Simulation summary

Calculations on the aqueous equilibrium [CoCl3(H2O)3]⁻ + Cl⁻ ⇌ [CoCl4]²⁻ + 3 H2O with ωB97M-V/C-PCM//B3LYP-D4 with no outer waters (remark: the same calculation in ωB97M-V/SMD missed its lab check) yield a binding constant expressed as log10 K at 25 °C of 5.7. With ωB97M-V/SMD//B3LYP-D4, we obtain for aqueous-phase scission of the silicon–oxygen bond in Si(OH)2F-OSiH3 (a molecular model for SiO2) by the H2PO4⁻ ion (3 added explicit waters, c(etchant) = 1 mol/L, along the associative path) (remark: this method missed its lab check) a reactant complex (RC) electronic energy relative to infinitely separated reactants of -59.2 kJ/mol, a ΔE_elec of TS1 (Si-O formation) vs. separated reactants of -52.4 kJ/mol, a ΔE_elec of the first intermediate (adduct) vs. separated reactants of -63.5 kJ/mol, an electronic energy of TS2 (H transfer) relative to the separated reactants of -27.5 kJ/mol, an electronic energy of the second intermediate (adduct) relative to the isolated reactants of -28.8 kJ/mol and an electronic energy ΔE of the third TS (rupture of the Si–O bond) measured from the isolated reactants of -23.9 kJ/mol. With ωB97M-V//PBE0-D3(BJ), we obtain for the gas-phase reaction TaCl5(CO) → TaCl5 + CO (remark: not checked against measurements) a reaction enthalpy for bond cleavage at 298 K of 32.6 kJ/mol, a Gibbs free energy of reaction at 298 K and 1 bar of -10 kJ/mol, a Gibbs free energy of reaction at 500 K and 1 bar of -40 kJ/mol and a Gibbs free energy of reaction at 700 K and 1 bar of -69 kJ/mol. Calculations on the reaction [C2H5O]* + Hf(NMe2)4 → NMe2* + [C2H5O]Hf(NMe2)3 (Hf(NMe2)4 = tetrakis(dimethylamido)hafnium) at a full inhibitor layer of ethanol (bound by EtOH + OH* → C2H5O* + H2O; 4.7 per nm²), less one molecule per cell, on amorphous Ta2O5 surface bearing 4.7 OH groups per nm² (surface cell area 1.27 nm², p = 10 Pa) with transition-state theory on r²SCAN+rVV10 (remark: not checked against measurements; in the adsorbed product the ligand only bridges to the surface; no saddle was found; one patch of a glass that a learned potential made; the products lie above the transition state; the slab has a lower form; with estimated vibrations) yield a log10(r_net / s⁻¹) per site at 150 °C, competing reactions neglected of 4.0, a log10(r_net / s⁻¹) per site at 250 °C, competing reactions neglected of 4.0 and a log10(r_net / s⁻¹) per site at 350 °C, competing reactions neglected of 3.9.